We ran HSE06 on r²SCAN geometries on an O atom (bonded to 1 In and 3 Zn; 3.15 Å from the defect) at an O vacancy holding two H (charge 0; as two H on metals; the missing O was bonded to 1 In and 3 Zn; nearest metals Zn at 2.1 Å, Zn at 2.1 Å, Zn at 2.3 Å, In at 2.3 Å and Zn at 3.2 Å) in amorphous In-Zn oxide (In:Zn = 1:3) (remark: such values missed their lab check; a learned potential made the glass) and found that its nuclear quadrupole coupling constant C_Q of ¹⁷O is 2.24 MHz.

When the reaction O(surface) + 1/2 S2(g) → S(surface) + 1/2 O2(g) on previously adsorbate-free noncrystalline HfO2 surface in which 7.5 oxygen atoms per nm² have been exchanged for sulfur (A = 1.20 nm² per surface cell) is calculated with HSE06//r²SCAN+rVV10 (remark: not checked against measurements; a rebuilt layer, which a real surface needn't reach; one patch of a glass that a learned potential made; the slab may be too thin), the average reaction energy from zero to this coverage is 2.01 eV.

When SiH2N(CH3)2* on Si-terminated t-WSi2(112) is calculated with rev-vdW-DF2, the Bader charge on the adsorbate (net) is -0.34 e, the ΔWF on adsorption, 1.24 nm² per adsorbate is -0.52 eV and the upper end of the adsorbate's harmonic vibrational spectrum is 3021 cm-1.

When a surface Ru atom (bonded to H, 6 Al and 4 Ru, and to 2 B of the adsorbate; 0.2 Å above the adsorbate-free surface's top heavy atom) beside reacted B2H6 (split into B2H4 (on Ru) and 2 × H (on Ru)) on bare (110) face of RuAl (coverage 1.00 × 10¹⁴ cm⁻²) is calculated with PBEsol ΔSCF on r²SCAN+rVV10 geometries (remark: its lab check passed, but had no case like this; other products may be lower), the Ru 3d5/2 core-level shift with respect to the substrate line is 0.56 eV.

We ran scalar-relativistic ωB97M-V on the Si + Pb system (two neutral atoms in free space) (lowest-energy state found, classical scattering from the repulsive branch, as a function of c.m. collision energy) (remark: not checked against measurements) and found that its σ_MT(E = 100 eV) is 4.22 Å², its σ_MT(E = 300 eV) is 2.61 Å², its σ_MT(E = 1000 eV) is 1.39 Å² and its σ_MT(E = 3000 eV) is 0.698 Å².

When an O atom (bonded to 2 In and 2 Zn; to 2 In and 1 Zn without the defect; 3.38 Å from the defect) at an O vacancy (charge 0; the missing O was bonded to 1 In, 1 Ga and 2 Zn; nearest metals In at 1.6 Å, Zn at 1.8 Å, Ga at 2.3 Å, Zn at 2.8 Å and Ga at 3.4 Å) in amorphous InGaZnO4 (cooled at 270 K/ps) is calculated with r2SCAN (remark: not checked against measurements; a learned potential made the glass; with the core hole its sign may differ), the initial-state chemical shift of the O 1s binding energy from its mean in the defect-free film is 0.20 eV and the initial-state O 1s core-level shift (CLS) from the same atom's binding energy in the pristine structure is 0.29 eV.

When gaseous NiClBr (name: bromochloronickel) is calculated with binary-encounter-Bethe (BEB) theory on Hartree-Fock orbitals with an ωB97M-V threshold (remark: not checked against measurements; Hartree-Fock's electronic state may differ from DFT's), the electron-impact total ionization cross section (TICS) at 12 eV is 0.300 Å², the electron-impact total ionization cross section (TICS) at 15 eV is 1.75 Å², the electron-impact total ionization cross section (TICS) at 20 eV is 4.17 Å², the electron-impact total ionization cross section (TICS) at 30 eV is 7.13 Å², the electron-impact total ionization cross section (TICS) at 50 eV is 9.41 Å² and the electron-impact total ionization cross section (TICS) at 70 eV is 9.78 Å².

We ran ωB97M-V//ωB97X-D3(BJ) on gaseous InMe(OMe)2 (name: dimethoxo(methyl)indium) and found that its In 5p component of the MO hosting the attached electron after geometry relaxation of the anion is 34 %, its In 5s component of the MO hosting the attached electron after geometry relaxation of the anion is 29 %, its O 2p component of the MO hosting the attached electron after geometry relaxation of the anion is 13 %, its C 2p component of the MO hosting the attached electron after geometry relaxation of the anion is 10 %, its fraction of the excess-electron orbital not spanned by the occupied free-atom shells at the anion equilibrium geometry is 8 % and its root-mean-square (RMS) radius of the orbital occupied by the extra electron in the geometry-optimized anion is 2.1 Å.

We ran harmonic transition-state theory on r²SCAN+rVV10//rev-vdW-DF2 on the reaction RuCl(CO)2* → RuCl(CO)* + CO* on Ru(0001) (remark: the same calculation in rev-vdW-DF2 missed its lab check on barriers) and found that its decadic logarithm of the forward rate coefficient in s⁻¹ at 200 °C is 11.8, its decadic logarithm of the forward rate coefficient in s⁻¹ at 300 °C is 12.0, its decadic logarithm of the forward rate coefficient in s⁻¹ at 400 °C is 12.1 and its log10 of the site-normalized backward rate constant in s⁻¹ at unit coverages, 300 °C is 7.4.

We ran LAK on r²SCAN geometries on an O atom (bonded to 2 In and 1 Ga at 1.84 to 2.14 Å) in amorphous In-Ga-Zn oxide (In:Ga:Zn = 1:1:2) (defect-free, quenched sample 3) (remark: such values missed their lab check; a learned potential made the glass) and found that its nuclear quadrupole coupling constant C_Q of ¹⁷O is 4.96 MHz.

When the transition state of the gas-phase reaction Ru(chd)(CO)2 + C6H5OH → RuH(OC6H5)(chd)(CO)2 (singlet path; second reactant: a molecular model of a phenolic hydroxyl; surface modeled: an oxidised carbon mask, or a resist; chd: 1,3-cyclohexadiene) is calculated with ωB97X-D3(BJ), the length of the breaking H–O bond is 1.51 Å, the Mayer bond order of the scissile hydrogen–oxygen bond is 0.22, the Ru···H separation in the nascent bond is 1.61 Å, the MBO(Ru···H) for the bond being formed is 0.61, the Ru···O separation in the nascent bond is 2.18 Å and the MBO(Ru···O) for the bond being formed is 0.46.

When Sr-substituted, oxygen-deficient TiO2 (α-PbO2 type, 1 Ti replaced and 1 O removed per 8 f.u.) (minimum-energy configuration among those examined, symmetry P1, at zero applied stress) is calculated with r²SCAN+rVV10 (remark: not checked against measurements; the α-PbO2-type cell is probably only metastable; the α-PbO2-type cell is partly reconstructed; the α-PbO2-type cell's phonons weren't tested), the average length of the bonds to titanium is 1.920 Å, the effective coordination number (ECN) of titanium is 5.1, the average length of the bonds to strontium is 2.528 Å and the effective coordination number (ECN) of strontium is 7.5.

We ran scalar-relativistic r²SCAN on the He + Cd system (two neutral atoms in free space) (for the lowest state found, signed by the polarity of the cadmium end) and found that its dipole at 2.2 Å internuclear separation is -1.26 D, its dipole at 2.4 Å internuclear separation is -0.90 D, its dipole at 2.6 Å internuclear separation is -0.63 D, its dipole at 2.8 Å internuclear separation is -0.44 D, its dipole at 3 Å internuclear separation is -0.30 D and its dipole at 3.25 Å internuclear separation is -0.18 D.

We ran PBEsol on HSE06 geometries on an O-site vacancy in theta-Al2O3 (space group C2/m) (charge -1, spin 1/2, on the O site with 3 Al at a mean 1.79 Å, about Cs symmetry, nucleus: Al with 5 O at 1.89 to 2.07 Å, with the most spin) and found that its quadrupole coupling constant C_Q(²⁷Al) is -2.76 MHz and its Voronoi atomic spin population ρ is 0.201 electrons.

When Σ11 (113)[1-10] symmetric tilt grain boundary of CaF2-structured CoSi2 with substitutional Cu on Co sites (2.13 at/nm² of solute) is calculated with r²SCAN + Landauer transport (remark: this method missed its lab check on pure metals' clean boundaries; the solute hardly binds there; the solute's site lies off the boundary plane; may not be converged), the change in specific resistance relative to the clean grain boundary is -0.27 fΩ m², the Sharvin-corrected specific resistance is 1.71 fΩ m², the average reflection probability R is 57.9 % and the Landauer–Büttiker conductance per unit area is 0.3382 ×10¹⁵ S/m².

When Rh(CH3C(O)CHC(CH2)O)(C2H4)2* → Rh(C2H4)2* + CH3C(O)CHC(CH2)O* on Rh(111) is calculated with optB88-vdW//rev-vdW-DF2 (remark: the same calculation in rev-vdW-DF2 missed its lab check), the energy barrier for the surface reaction from the adsorbed initial state is 0.36 eV.

We ran PBEsol on a Cl substitutional on Al in PdAl (space group P213) (remark: not checked against measurements) and found that its E_f − E_f,min for Cl sites, Pd-rich limit bounded by zero native defect formation energy is 0.00 eV, its E_f − E_f,min for Cl sites, Al-rich limit bounded by zero native defect formation energy is 1.38 eV and its defect formation energy relative to the lowest-energy Cl site, with chemical potentials halfway between their extremes is 0.00 eV.

We ran r²SCAN on r²SCAN+rVV10 geometries on an O atom (in C2F3O2; bonded to C; accepting an H bond from O) of the adsorbed product of the step OH* + CF3COOH → O2CCF3* + H2O on SiO2(101) (α-cristobalite, single SiOH: 4.9 nm⁻²) (coverage 0.61 × 10¹⁴ cm⁻²) (remark: the product may have lower forms) and found that its ground-state Bader charge of O is -1.16 e, its QTAIM charge of O in the presence of the core hole, including the hole's charge is -0.65 e and its Bader electrons gained by the adsorbate upon core-hole creation (overestimates the charge transfer) is 0.12.

We ran CCSD(T)//PBE0-D3(BJ) on the gas-phase reaction SnH3(NEt2) → SnH2 + HNEt2 (remark: not checked against measurements) and found that its one-step enthalpic barrier at 298 K is 178.4 kJ mol⁻¹.

When the reaction O-H* + TiCl4 → O-TiCl3* + HCl at a full inhibitor layer of bis(dimethylamino)dimethylsilane (bound by SiMe2(NMe2)2 + H* → SiC4H12N* + C2H7N; 2.0 per nm²), less one molecule per cell, on amorphous TiO2 with 4.1 OH/nm² (supercell area 1.46 nm², p_gas = 10 Pa) is calculated with transition-state theory on HSE06-D3(BJ)//r²SCAN+rVV10 (remark: not checked against measurements; one patch of a glass that a learned potential made; with estimated vibrations), the log10 of the net rate per site in s⁻¹ at 150 °C, ignoring competing reactions is 4.3, the log10 of the net rate per site in s⁻¹ at 250 °C, ignoring competing reactions is 4.2 and the log10 of the net rate per site in s⁻¹ at 350 °C, ignoring competing reactions is 4.2.

We ran ωB97M(2)//PBE0-D3(BJ) on the gas-phase reaction W(NtBu)2(NMe2)2 + H2 → W(NtBu)2H(NMe2) + HNMe2 (remark: not checked against measurements) and found that its reaction enthalpy at 298 K is 55.3 kJ mol⁻¹.

We ran r²SCAN+rVV10 on rescaled rev-vdW-DF2 geometries on Pt in place of one Mo atom 0.7 Å below the stepped Mo(321) surface (remark: the same calculation in rev-vdW-DF2 missed its lab check on pure metals) and found that its reaction energy ΔE for host + Pt(s) → Pt-substituted host + Mo(s) is -0.73 eV and its segregation energy E_seg with respect to the same type of site at a depth of 4.0 Å (negative if this site is favoured) is -1.03 eV.

We ran ωB97M-V/SMD//B3LYP-D4 with no outer waters on [Cu(NH3)3(H2O)2]²⁺(aq) (square pyramidal, doublet) and found that its highest occupied MO energy is -10.279 eV, its LUMO energy (may be a diffuse state) is -0.582 eV, its continuum solvation energy is -874.3 kJ mol⁻¹ and its dipole moment about the center of mass is 1.14 D.

When one CO molecule in a-SiCN:H with 39 at.% H (modeled as Si36N22C28H54) (most stable site in a single supercell, center 2.78 Å from the nearest unperturbed host atom, shortest guest–host distance d(C–H) = 2.69 Å) is calculated with r²SCAN+rVV10 (remark: not checked against measurements; the glass is a bond-switching model; for the intact gas, which may also react with the glass), the E_sol (vs. free gas, < 0 if bound) is -0.31 eV and the zero-point energy correction to the solution energy is 0.03 eV.

We ran optB86b-vdW on r²SCAN geometries on Ru impurity in MoC (space group P-6m2) (Δμ_i ≤ 0 and vacancy E_f ≥ 0 as the only bounds on the rich limits, no limits from other compounds) (remark: the same calculation in r2SCAN missed its lab check) and found that its Q (V_Mo mechanism, equilibrium, Mo-rich, from the most stable site) is 9.19 eV and its Q (V_Mo mechanism, equilibrium, C-rich, from the most stable site) is 8.74 eV.

When an H atom (neighbours Zn at 1.84 Å (which has 4 O), In at 2.31 Å (5 O); nearest O at 2.17 and 2.40 Å) with the most spin in its sphere at interstitial H (charge 0; as H on metal; nearest metals Zn at 1.8 Å, In at 2.3 Å, In at 2.8 Å, Zn at 3.0 Å and Ga at 3.1 Å) in a-InGaZnO (In:Ga:Zn = 3:1:2) is calculated with HSE06 on r²SCAN geometries (remark: a learned potential made the glass; the structure isn't a minimum in HSE06; this form is never the stable one in HSE06), the site-projected s spin magnetisation (PAW sphere) is 0.283 electrons.

When the band of the antisymmetric B-H stretch of BH2 bonded to two Ge (one mode per cell) at the reacting site after the step B2H6(g) → BH3* + BH3(g) (at the two atoms of one dimer (bare Ge and bare Ge)) on otherwise H-covered Si(001)-2×1, with its top layer of Ge (2.4 nm² cell) is calculated with rev-vdW-DF2 (remark: the product may have lower forms), the vibrational frequency in the harmonic approximation is 2573 cm-1.

When the reaction [C2H2N3]* + Hf(NMe2)4 → NMe2* + [C2H2N3]Hf(NMe2)3 (Hf(NMe2)4 = tetrakis(dimethylamido)hafnium) at a full inhibitor layer of 1,2,4-triazole (bound by triazole + NH2* → C2H2N3* + NH3; 3.4 per nm²), less one molecule per cell, on amorphous Si3N4 with 4.3 NH2 and 4.3 NH per nm² (1.16 nm² cell, gas at 10 Pa) is calculated with transition-state theory on HSE06-D3(BJ)//r²SCAN+rVV10 (remark: not checked against measurements; its edge-sharing tetrahedra may be unusually reactive; one patch of a glass that a learned potential made; the slab has a lower form; with estimated vibrations), the log10 of the net rate per site in s⁻¹ at 150 °C, ignoring competing reactions is -15.5, the log10 of the net rate per site in s⁻¹ at 250 °C, ignoring competing reactions is -13.6 and the log10 of the net rate per site in s⁻¹ at 350 °C, ignoring competing reactions is -12.3.

We ran r²SCAN+rVV10 on the reaction WCl5 → WCl4* + Cl* at a full inhibitor layer of acetic acid (bound by AcOH → C2H3O2* + ½ H2; 7.4 per nm²) on clean W(110) (slab cell with a surface area of 1.48 nm²) (remark: not checked against measurements; from a constrained structure, not a true saddle) and found that its E_TS relative to the separated reactants is 3.99 eV.

When an In atom (bonded to 5 O; 3.71 Å from the defect) at interstitial H (charge -1; as a hydroxyl; nearest metals Zn at 2.2 Å, In at 2.4 Å, In at 2.6 Å, Ga at 2.7 Å and Zn at 3.2 Å) in amorphous In-Ga-Zn oxide (In:Ga:Zn = 4:1:1) is calculated with HSE06 on r²SCAN geometries (remark: such values missed their lab check, which had only other elements; a learned potential made the glass; the structure isn't a minimum in HSE06; metals trap two of the electrons, and in HSE06 such forms are almost never as stable as charge +1; includes a lasting rearrangement of the glass), the C_Q(¹¹⁵In) is -72 MHz.

We ran HSE06 (relaxed in HSE06) on interstitial hydrogen in amorphous indium gallium oxide (In:Ga = 3:1) (independent structural model 8 with 180 atoms) (remark: a learned potential made the glass; the activation energy is too high, to judge by measurements) and found that its long-range E_m from the lowest-energy site in the +1 charge state is 1.47 eV.

We ran RPBE//rev-vdW-DF2 on the elementary step *Ir(CH3C(O)CC(CH3)O)(acac) → *Ir(acac) + *CH3C(O)CC(CH3)O over Ir(211) (acac: acetylacetonate) and found that its energy barrier for the surface reaction from the adsorbed initial state is 1.04 eV.